Within DLPNO-CCSD(T)/CBS//B3LYP-D4 plus ωB97M-V/SMD solvation, HF-induced splitting of Ga(OH)2(H2O)-PH2 (GaP model cluster) at its Ga–P bond under aqueous conditions (extra explicit waters: 2, etchant: 1 M, path: new group binds to the metal first) (remark: this method missed its lab check; the metal has fewer neighbors than in many solids, so may react far more easily than its film; the metal may hold too few waters; ωB97M-V's barriers on metals are below measured ones) is found to have an activation free energy at 25 °C (largest rise from the reactants or any earlier minimum) of 71.9 kJ/mol and a log10 of the Eyring rate constant per bond (s⁻¹) at 25 °C and 1 M etchant of 0.2.
Co/Si-terminated CoSi(100) with adsorbed C2 was studied in r2SCAN+rVV10//rev-vdW-DF2 (remark: the same calculation in rev-vdW-DF2 missed its lab check; the slab's lower magnetic state isn't used), where its formation energy with CH4(g) and H2(g) as reference states equals 4.13 eV.
N on O's site next to a vacancy of In in bixbyite In2O3 (Ia-3) (charge +4, C1 symmetry, local vibrational mode: the 3rd highest of 6 found about its light atoms, mainly a stretch of O-N) was studied in RPBE at r2SCAN's lattice (remark: its lab check passed, but had no case like this; further local modes may be missing), where its ν_harm equals 1001 1/cm.
Within DD-r2SCAN, a Nb-on-Si substitution in β-trisilicon tetranitride (μ_tot(q = -3) = 0 μB, μ_tot(q = -4) = 1 μB, q = -3 in a metastable atomic configuration) (remark: one charge is never the lowest (negative U); an unsure charge correction) is found to have an offset ΔQ of the potential energy curve minima for charge states -3 and -4 of 1.59 amu^½ Å and a ΔR_max between charge states -3 and -4 of 0.14 angstrom.
Within r2SCAN+rVV10, a freestanding ZrO2 thin film with (111) surfaces and 8 cation layers derived from the cubic P-43m structure (clean surface, symmetry-constrained) (remark: not checked against measurements; keeps its phase only while its symmetry is held) is found to have an avg. O bond length (O CN = 3, higher-E_vac side) of 2.23 angstrom, an average Bader charge of O bonded to 3 cations at the surface with the higher vacuum level of -1.35 e, an avg. O bond length (O CN = 4, higher-E_vac side) of 2.20 angstrom and an average Bader charge of O bonded to 4 cations at the surface with the higher vacuum level of -1.34 e.
A C atom (bonded to H and 2 O) of intact adsorbed HCOOH on pristine anatase TiO2(101) (areal coverage of 0.86 per square nanometer) was studied in r2SCAN on r2SCAN+rVV10 geometries (remark: less sure, as electrons probably drifted into a level that the hole pulls down), where its Bader atomic charge q(C) in the core-hole final state, hole charge counted equals 0.58 e and its adsorbate's uptake of Bader electrons in response to core ionisation (overstates the charge transfer) equals 0.27.
Within LAK on r2SCAN geometries, a Ga atom (bonded to 4 O; 3.36 Å from the defect) at interstitial H (charge -1; as H on metal; nearest metals Zn at 1.6 Å, Zn at 1.8 Å, Zn at 3.3 Å, Ga at 3.4 Å and Ga at 3.7 Å) in underdense amorphous InGaZnO4 of density 5.24 g/cm³ (remark: such values missed their lab check; a learned potential made the glass; usually not the lowest form at this charge) is found to have a C_Q(⁷¹Ga) of 9.0 MHz.
Within r²SCAN, an O atom (bonded to 2 In, 1 Ga and 1 Zn at 1.87 to 2.24 Å) in amorphous oxide with a metal composition of In:Ga:Zn = 2:1:2 (undefected host, quenched structure no. 4) (remark: such values missed their lab check; a learned potential made the glass) is found to have a NQCC C_Q for ¹⁷O of 2.67 MHz and a quadrupole asymmetry parameter η of 0.24.
the reaction CHC* → CH* + C* on Ru/Si-terminated CsCl-type RuSi(110) was studied in optB88-vdW//rev-vdW-DF2 (remark: not checked against measurements), where its surface reaction energy ΔE, each adsorbate in its own cell equals 0.44 eV.
the reaction Me-amd* → CH3NC(CH3)NCH2* + H* on Ru(10-11) (Me-amd: N,N'-dimethylacetamidinate) was studied in harmonic transition-state theory on RPBE//rev-vdW-DF2, where its log10(kf/s⁻¹) at 200 °C equals 5.7, its log10(kf/s⁻¹) at 300 °C equals 6.9, its log10(kf/s⁻¹) at 400 °C equals 7.8 and its log10(k_rev/s⁻¹) at 300 °C, per site at unit coverages equals 1.3.
Pca2₁ Hf0.5Zr0.5O2 with 6.25% Ga on cation sites, compensated by vacancies on 1.56% of O sites ((001) film, +1% biaxial strain, Hf15Zr15Ga2O63 SQS cell, homogeneous polarization switching with polar and spacer layers interchanged) was studied in r2SCAN+rVV10 (remark: this method missed its lab check; real films switch at far lower fields), where its intrinsic coercive field from the maximum slope of the switching path, forward equals 23.0 MV/cm and its intrinsic coercive field from the maximum slope of the switching path, backward equals 16.0 MV/cm.
H2 adsorbed on Al-terminated θ-CuAl2(001) precovered with 2.7 (Cp) per nm² (supercell area of 1.83 nm²) was studied in optB88-vdW//rev-vdW-DF2 (remark: the same calculation in rev-vdW-DF2 missed its lab check on clean surfaces; the clean surface's cell may differ in width), where its change in adsorption energy relative to the clean surface (positive = weaker binding) equals -0.05 eV.
Within PBEsol + non-self-consistent spin-orbit coupling on rescaled r2SCAN geometries, a freestanding 0.71 nm (10-10) film of hexagonal osmium (#194) (conduction along [0001] at 300 K, 6 layers of atoms, each face ending in Os and cut 0.79 Å above the layer beneath) (remark: not checked against measurements; functionals differ widely on its moments) is found to have a width-normalised ballistic conductance for a chemical potential shift of -0.2 eV of 8.97 G₀/nm, a width-normalised ballistic conductance for a chemical potential shift of -0.1 eV of 10.8 G₀/nm, a width-normalised ballistic conductance for a chemical potential shift of +0.1 eV of 9.41 G₀/nm and a width-normalised ballistic conductance for a chemical potential shift of +0.2 eV of 8.55 G₀/nm.
the reaction HCl + SiH2(GeH3)2 → SiH2Cl(GeH3) + GeH4 in aqueous solution (un-ionized molecules at 1 M in pure water, without explicit solvation) was studied in r2SCAN-D4/SMD//B3LYP-D4 (remark: checked against only a few measurements), where its ΔG at 25 °C equals -64.9 kJ/mol.
A B-on-Mg substitution in magnesium aluminium oxide spinel (#227) was studied in HSE (remark: a lower state may be missing; a charge may not be stable; the host's gap may be too narrow; this method missed its lab check), where its (1+/0) charge transition level above the VBM equals 6.77 eV, its (1+/0) charge transition level below the CBM equals 0.42 eV, its (0/1-) charge transition level above the VBM equals 6.80 eV and its (0/1-) charge transition level below the CBM equals 0.39 eV.
Within HSE, an O vacancy in beta-gallium sesquioxide (3-coordinate O site, mean O–Ga bond length 1.91 Å, spin-only moments 0 μB (charge +2) and 1 μB (charge +1), charge +2 in a higher-lying local minimum) (remark: one charge is never the lowest (negative U)) is found to have an offset ΔQ of the potential energy curve minima for charge states +2 and +1 of 9.08 amu^½ Å and a ΔR_max between charge states +2 and +1 of 1.02 angstrom.
Within HSE06-D3(BJ)//r2SCAN+rVV10, an inhibitor layer of aniline (bound by aniline → C6H6N* + H*, opening a bond of the surface) on H-terminated Si(100)-(2×1), one H per surface dimer atom (surface cell area 1.18 nm²) (remark: r2SCAN+rVV10 missed its lab check on layers' densities and losses; this layer may not form) is found to have a mean reaction energy of the molecules added between 0 and 0.8 per nm² of -0.64 eV, a mean reaction energy of the molecules added between 0.8 and 1.7 per nm² of -1.01 eV, a mean reaction energy of the molecules added between 1.7 and 2.5 per nm² of -0.53 eV and a mean reaction energy of the molecules added between 2.5 and 3.4 per nm² of -0.61 eV.
Within transition-state theory with Eckart tunneling on ωB97M-V//ωB97X-D3(BJ), the oxidative addition reaction PtCl2(CO) + NH3 → PtH(NH2)Cl2(CO) in the gas phase (remark: this method missed its lab check on rates; may be far slower at low pressure; the pair may be trapped as a complex) is found to have a log10 of the ratio of reaction rate to collision rate at 100 °C in the high-pressure limit of -11.5, a log10 of the ratio of reaction rate to collision rate at 200 °C in the high-pressure limit of -10.0, a log10 of the ratio of reaction rate to collision rate at 300 °C in the high-pressure limit of -9.0 and a log10 of the ratio of reaction rate to collision rate at 400 °C in the high-pressure limit of -8.3.
Within binary-encounter-Bethe (BEB) theory on Hartree-Fock orbitals with an ωB97M-V threshold, gaseous SiHF2 (name: difluorosilyl radical) (remark: not checked against measurements) is found to have a total electron-impact ionization cross section Q_ion(10 eV) of 0.0429 Å², a total electron-impact ionization cross section Q_ion(12 eV) of 0.224 Å², a total electron-impact ionization cross section Q_ion(15 eV) of 0.465 Å², a total electron-impact ionization cross section Q_ion(20 eV) of 1.06 Å², a total electron-impact ionization cross section Q_ion(30 eV) of 2.59 Å² and a total electron-impact ionization cross section Q_ion(50 eV) of 4.08 Å².
gaseous Cu(nacnac)(NH3) (name: ammine(N,N'-dimethyl-2,4-pentanediiminato)copper) was studied in r2SCAN-D4//ωB97X-D3(BJ) (remark: not checked against measurements), where its ionization energy without geometry relaxation equals 5.89 eV and its IE_ad equals 5.84 eV.
Within ωB97M-V//ωB97X-D3(BJ), gaseous WMe5 (name: pentamethyltungsten) (remark: not checked against measurements; spin-contaminated) is found to have a vertical electron affinity (VEA) of 0.16 eV.
oxygen vacancy with incorporated fluorine near the interface of amorphous SiO2 on amorphous InGaZnO4, model 2 (depth in a-InGaZnO4 = 1.3 Å, relative to interface 2) was studied in HISS (remark: one site in one model; a lower structure may be missing; not checked against measurements), where its E_reaction (passivation, F2 reservoir) at EF = E_midgap of amorphous InGaZnO4, negative for exothermic equals -3.35 eV and its E_reaction (passivation by HF, −1/2 H2) at EF = E_midgap of a-InGaZnO4, negative for exothermic equals -0.31 eV.
Within HSE06 on r2SCAN geometries, an H atom (neighbours In at 1.84 Å (which has 4 O), In at 2.34 Å (5 O); nearest O at 2.51 and 2.78 Å) at an O vacancy holding one H (charge +1; as H on metal; the missing O was bonded to 2 In, 1 Ga and 1 Zn; nearest metals In at 2.1 Å, In at 2.3 Å, Ga at 2.3 Å, Zn at 3.0 Å and Zn at 3.4 Å) in amorphous oxide with a metal composition of In:Ga:Zn = 2:1:3 (remark: such values missed their lab check, which had only other elements; a learned potential made the glass) is found to have a quadrupolar coupling C_Q(²H) of 0.040 MHz and a quadrupole asymmetry parameter η of 0.21.
Within rev-vdW-DF2//r2SCAN+rVV10, the reaction RuO4 → RuO3* + O* at a full inhibitor layer of benzenethiol (bound by PhSH → C6H5S* + ½ H2; 5.4 per nm²) on clean Cu(111) surface (surface cell area 1.48 nm²) (remark: not checked against measurements; the top may be a constrained point on the way into the layer) is found to have a transition-state level, with the zero of energy at the separated reactants of 3.07 eV and a ΔE‡ shift of the TS level by the inhibitor (inhibited − uninhibited, best site on each) of 4.86 eV.
Within r2SCAN with spin–orbit coupling + Boltzmann transport with a constant relaxation time, tetragonal LaCuAl3 (#107) (r²SCAN geometry) (remark: the same calculation in r2SCAN missed its lab check on Hall coefficients for a constant mean free path) is found to have an initial slope dρ_H/dB of the ordinary Hall resistivity for B ∥ a at 295 K (negative if electron-like) of 1.58 ×10⁻¹⁰ m³/C, a 295 K low-field ordinary Hall coefficient (B along c, electrons negative, holes positive) of 0.650 ×10⁻¹⁰ m³/C and an ordinary Hall effect (OHE) coefficient averaged over orientations at 295 K (weak field, negative for electrons) of 1.27 ×10⁻¹⁰ m³/C.
Within ωB97M-V/SMD//B3LYP-D4, the aqueous reaction HF + SiF2(NHSiH3)2 → SiF3(NHSiH3) + SiH3(NH2) (undissociated molecules at 1 mol/L in pure water, no explicit solvent) (remark: checked against only a few measurements; the continuum hydrates HF too weakly) is found to have a ΔG at 25 °C of -54.6 kJ/mol and an electronic reaction energy ΔE of -46.4 kJ/mol.
Within GGA-PBEsol, the {100}-microfaceted close-packed step (A step) on the (111) surface of nickel disilicide (fluorite structure, unreconstructed, terraces terminated by a complete Si-Ni-Si trilayer, single-layer step, from vicinal (335) with terrace width 12.1 Å, third most stable edge termination in PBEsol at mid-range chemical potentials, lowest-coordinated atom 4-fold Ni, Si deficit of 1 per period relative to bulk plus terraces, for the 4-fold coordinated Ni atom (2.80 Å cutoff)) is found to have an outward displacement from the bulk position normal to the vicinal surface of -0.21 angstrom, an average change from bulk in the lengths of bonds to neighboring atoms of -5.3 % and a centre of the occupied d band (εd − EF) of -2.38 eV.
Within PBEsol on r2SCAN geometries, an added Pt atom in a-WN (initial guess: largest voids, structure relaxed, mean across sites) (remark: not checked against measurements; a learned potential made the glass; the glass settled further at some sites) is found to have a heat of solution relative to bulk Pt of 0.61 eV.
An O atom (bonded to 2 H, and to Hf of the surface; donating an H bond to O) of intact adsorbed H2O on amorphous HfO2 surface at a coverage of 6.7 OH per nm² (areal coverage of 0.84 per square nanometer) was studied in PBEsol ΔSCF on r2SCAN+rVV10 geometries (remark: not checked against measurements; one small patch, and a learned potential made the glass), where its XPS chemical shift of O 1s vs. O bonded to 2 H in H2O(g) equals -2.14 eV.
two H trapped at one O vacancy in amorphous In–Zn–O with an In:Zn cation ratio of 1:5 (average over sites) was studied in HSE06 + transition-state theory with r2SCAN prefactors (remark: a learned potential made the glass; not checked against measurements; in r2SCAN it would probably ionise first at some sites), where its base-10 logarithm of the transition-state-theory rate (per second) of the lowest-barrier H hop between metal neighbors, q = 0, 100 °C equals 1.9, its base-10 logarithm of the transition-state-theory rate (per second) of the lowest-barrier H hop between metal neighbors, q = 0, 250 °C equals 5.2 and its base-10 logarithm of the transition-state-theory rate (per second) of the lowest-barrier H hop between metal neighbors, q = 0, 400 °C equals 7.1.
Within ωB97M-V//PBE0-D3(BJ), the gas-phase reaction TaCl4(OMe) → TaCl4 + OMe (remark: not checked against measurements; unsure, as CCSD(T) disagrees) is found to have a reaction enthalpy for bond cleavage at 298 K of 373.4 kJ/mol, a ΔG_rxn at 298 K and 1 bar of 323 kJ/mol, a ΔG_rxn at 500 K and 1 bar of 287 kJ/mol and a ΔG_rxn at 700 K and 1 bar of 252 kJ/mol.
A C atom (in C7H9O2Si; bonded to H and 2 C; one of 5 alike) of the adsorbed product of the step O-SiPh(OMe)2* + H2O → O-SiPh(OH)(OMe)* + MeOH (earlier: SiPh(OMe)3 binds at O-H and loses OMe as MeOH) on (101) surface of α-cristobalite SiO2 with a single-silanol density of 4.9 nm⁻² (areal coverage of 0.61 per square nanometer) was studied in r2SCAN+rVV10 (remark: the product may have lower forms), where its internuclear distance of the carbon-hydrogen bond equals 1.08 angstrom, its d(C–C) equals 1.39 angstrom and its Δz above the uppermost heavy atom of the adsorbate-free surface equals 3.9 angstrom.